formula, symmetry, system, theory, result
SnCu₂MgTe₄, #111, "neutral Te(Sn), 32-atom cell", r²SCAN, DOS near E_F (about ±0.4 eV) 0.179 states/eV per atom
AlGaN₂, #160, "S(N) (next to 1 Al and 3 Ga), 1 in 16", r²SCAN+rVV10, ΔE_sub 3.1 eV
CdRb₂Cl₂Br₂, #139, -, r²SCAN, electron effective mass 0.46 m_0
Ni₅Ta, #65, "(100) facet, 9.0 Å film", vdW-DF3-opt1, DOS near E_F (about ±0.2 eV) 0.867 states/eV per atom
CaAu4Al8Si, P4mm, "neutral Au vacancy (site 3 of 4), 28-atom cell, from the pure elements", SevenNet-0 (machine-learned potential), ΔE_f 2.0 eV
Zn₃Ni₄Mn₂, #12, "(001) facet, 14.7 Å film", r²SCAN, DOS near E_F (about ±0.2 eV) 0.536 states/eV per atom; spin polarization P close to the Fermi level -29.83 %; maximum local spin moment 3.650 Bohr magnetons
Al₁₂Ti, #204, "(001) facet, 7.6 Å film", r²SCAN, mean distance to the closest neighbouring atom 2.694 Å; slab thickness between the outermost nuclei 6.255 Å; min. internuclear distance 2.633 Å
LaAs₂, #14, "(001) facet, 20.3 Å film", LDA, E_vac − E_CBM 3.6 eV